WSi5C5N (P1), far pair by HISS => density of states within about 0.4 eV of the Fermi level 0.220 states/eV per atom
CaRuRhC2 (I-4m2, no. 119), Mn replacing Ru (Mn_Ru), substitution level 1/5 by DFT-HSE06 => density of states within about 0.4 eV of the Fermi level 0.224 states/eV per atom
TiRu4NiAl2 (R-3m, no. 166), neutral Al vacancy defect (v_Al), 32-site supercell by HISS => density of states within about 0.4 eV of the Fermi level 0.557 states/eV per atom
Ta5Rh (Cmmm, no. 65), neutral Rh-on-Ta antisite (Rh_Ta) (next to 2 Rh and 12 Ta), 36-site supercell by DFT-PBEsol => density of states within about 0.4 eV of the Fermi level 0.787 states/eV per atom
TiP4 (C2/c, no. 15) by MS0 => density of states within about 0.4 eV of the Fermi level 0.519 states/eV per atom
La3YIn4 (P4/mmm, no. 123), Cd replacing In (Cd_In) (8-fold site), substitution level 1/16 by vdW-DF2 => density of states within about 0.4 eV of the Fermi level 0.829 states/eV per atom
Ta6AuSb (P-4m2, no. 115) by AM05 => density of states within about 0.4 eV of the Fermi level 0.935 states/eV per atom
MgLaNi2P2 (P-3m1, no. 164), Li replacing Mg (Li_Mg), substitution level 1/4 by r2SCAN+SOC => density of states within about 0.4 eV of the Fermi level 0.460 states/eV per atom
La2Rh4ZnGe3 (P-4m2), neutral Rh-on-Ge antisite (5-fold site), 30-atom cell by BEEF-vdW => density of states within about 0.4 eV of the Fermi level 0.615 states/eV per atom
TiAl3-type Pd3In (I4/mmm, no. 139), Lu replacing Pd (Lu_Pd) (site 1 of 2), with 6.67% lutetium by DFT-r2SCAN => density of states within about 0.4 eV of the Fermi level 0.348 states/eV per atom
LuFe4Cu3O12 (Im-3, no. 204) by DFT-r2SCAN (remark: doubtful) => density of states within about 0.4 eV of the Fermi level 0.220 states/eV per atom, spin polarisation near the Fermi level 23.39 %, largest spin moment on one atom 3.455 μB
IrCoGe2Si2 (C2/m, no. 12) by DFT-PBEsol => density of states within about 0.4 eV of the Fermi level 0.381 states/eV per atom
NbMnAu2 (P4/mmm, no. 123), neutral Nb self-interstitial (Nb_i), 32-site supercell by DFT-r2SCAN => density of states within about 0.4 eV of the Fermi level 0.619 states/eV per atom, spin polarisation near the Fermi level -2.31 %, net spin moment of the cell 2.473 μB, largest spin moment on one atom 4.017 μB
Ba2Nb5O9 (P4/mmm, no. 123), K replacing Ba (K_Ba), substitution level 1/4 by DFT-PBEsol => density of states within about 0.4 eV of the Fermi level 0.220 states/eV per atom
Mg2Ge (P31m, no. 157), Zn replacing Mg (Zn_Mg) (4-fold site), substitution level 1/18 by DFT (LDA) => density of states within about 0.4 eV of the Fermi level 0.240 states/eV per atom
Pd12In3Sb (P4/mmm, no. 123), neutral Pd vacancy defect (v_Pd) (site 1 of 5), 32-site supercell by DFT-HSE06 => density of states within about 0.4 eV of the Fermi level 0.344 states/eV per atom
V5Se4 (I4/m, no. 87), La replacing vanadium (La_V) (12-fold site), substitution level 1/15 by DFT-HSE06 => density of states within about 0.4 eV of the Fermi level 0.491 states/eV per atom
BiNiF6 (R-3, no. 148), Pb replacing Bi (Pb_Bi), substitution level 1/4 by r2SCAN+rVV10 => density of states within about 0.4 eV of the Fermi level 0.195 states/eV per atom, spin polarisation near the Fermi level 65.51 %, largest spin moment on one atom 1.211 μB
MgYRh (Pnma, no. 62) by DFT-PBEsol => density of states within about 0.4 eV of the Fermi level 0.514 states/eV per atom
Zr2WMoS8 (Pmm2, no. 25), neutral S vacancy defect (v_S) (next to 1 W and 2 Zr), 24-site supercell by GFN1-xTB (tight binding) (remark: doubtful: it relaxed to a cell whose proportions differ from the given one's by over 8%) => density of states within about 0.4 eV of the Fermi level 0.603 states/eV per atom
ordered PtSe1.6Te0.4 (P-3m1, no. 164) by DFT (LDA) => density of states within about 0.4 eV of the Fermi level 0.325 states/eV per atom
Au2SnBi2 (P-1, no. 2) by DFT (LDA) => density of states within about 0.4 eV of the Fermi level 0.414 states/eV per atom
LiBa3Nb2O9 (P-3m1, no. 164), neutral Ba vacancy defect (v_Ba) (site 1 of 2), 45-site supercell by BEEF-vdW => density of states within about 0.4 eV of the Fermi level 0.764 states/eV per atom
YCo3Cu2 (P6/mmm, no. 191), neutral Y vacancy defect (v_Y), 36-site supercell by DFT-PBEsol => density of states within about 0.4 eV of the Fermi level 0.963 states/eV per atom, spin polarisation near the Fermi level -55.53 %, net spin moment of the cell 22.99 μB, largest spin moment on one atom 1.442 μB